Formula & Symmetry & System & Functional & Remark & Result \\
\hline
Bi1 Cu1 O3(100) & #62 & 9.9 Å film & r2SCAN & - & density of states within about 0.2 eV of the Fermi level 0.466 states/eV per atom \\
Cd1 Cs1 Cu1 S1 Se1 & #12 & - & PBEsol & - & bulk modulus 21 GPa \\
As1 Ga3 P2 & #12 & neutral missing phosphorus atom ($\mathrm{V_{P}}$) (next to 1 As and 3 Ga), 36-atom cell, from the pure elements & WC & doubtful: it includes the strain energy of another functional's geometry & formation energy 2.10 eV \\
Au9AgIn2 & P4/mmm & neutral Au vacancy (site 3 of 4), 24-atom cell, from the pure elements & MACE-MPA-0 (machine-learned potential) & - & formation energy 0.25 eV \\
Cu8 P1(100) & #139 & 3.8 Å film & HSE06 & - & theoretical band gap 0.00 eV \\
Ga1 Si1 Zr4 & #97 & substitutional indium on the gallium site ($\mathrm{In_{Ga}}$), 1 in 4 & PBEsol & - & density of states within about 0.4 eV of the Fermi level 0.830 states/eV per atom \\
NaBaHgBi & F-43m & neutral Hg vacancy, 32-atom cell & r2SCAN & - & theoretical widest gap near the Fermi level 1.044 eV; theoretical gap between filled and empty levels 1.044 eV \\
Al4 Cu3 Mn1 & #123 & - & r2SCAN & - & density of states within about 0.4 eV of the Fermi level 0.273 states/eV per atom; spin polarisation near the Fermi level -16.84 %; largest spin moment on one atom 3.078 μB \\